Simulation summary

Compound & Case & Theory & Remark & Result \\
\hline
Ru(cymene)(tmm) adsorbed on Ru(0001) precovered with 5.0 H per nm² & 1.59 nm² cell, cymene: p-cymene, tmm: trimethylenemethane & rev-vdW-DF2 & the search may have missed a lower arrangement of the layer & net Bader charge on the adsorbate -0.01 e; work function change on adsorption -1.21 eV; highest harmonic wavenumber of the adsorbate 3121 cm-1 \\
SiMe3(OH) adsorbed on Si(111), with one H on each top Si atom & non-dissociative adsorption, θ = 0.87 nm⁻² & r²SCAN+rVV10 & - & net Bader charge on the adsorbate -0.02 e; vacuum level shift on adsorption 0.15 eV \\
SiMe2(NMe2)2 adsorbed on hydroxylated monoclinic HfO2(-111), with 2.3 terminal OH and 2.3 bridging OH per nm² & non-dissociative adsorption, θ = 0.76 nm⁻² & r²SCAN+rVV10 & - & net Bader charge on the adsorbate 0.07 e; vacuum level shift on adsorption -0.78 eV \\
SiHF2 adsorbed on C49 TiSi2(021) with Si termination (a < c < b setting) & - & rev-vdW-DF2 & - & net Bader charge on the adsorbate -0.44 e; work function change on adsorption (one adsorbate per 1.36 nm²) 0.15 eV; highest harmonic wavenumber of the adsorbate 1760 cm-1 \\
N2H4 adsorbed on amorphous SiO2 with 4.1 Si-CH3 per nm² & coverage 0.69 per nm², intact & r²SCAN+rVV10 & one small patch, and a learned potential made the glass & net Bader charge on the adsorbate 0.01 e; vacuum level shift on adsorption 0.29 eV \\
MoO2 on Mo(110) with 7.1 preadsorbed C atoms per nm² & supercell area of 1.12 nm² & rev-vdW-DF2 & the surface itself rearranges; the layer rearranges into a higher form than its reference, and a lower one may exist; the layer has a lower arrangement that the search missed; the search may have missed a lower arrangement of the layer; may include a further rebuilding of the surface & net Bader charge on the adsorbate -0.64 e; work function change on adsorption 0.14 eV; highest harmonic wavenumber of the adsorbate 615 cm-1 \\
Al(CH3)_ads on cobalt (0001) & - & rev-vdW-DF2 & - & net Bader charge on the adsorbate 0.98 e; work function change on adsorption (one adsorbate per 0.85 nm²) -0.45 eV; highest harmonic wavenumber of the adsorbate 3020 cm-1 \\
thiophene adsorbed on bare cubic TaN(100), distorted & non-dissociative adsorption, θ = 0.65 nm⁻² & r²SCAN+rVV10 & the thin slab distorts; the surface is metastable, as it has a lower form & net Bader charge on the adsorbate -1.00 e; work function change on adsorption -0.02 eV \\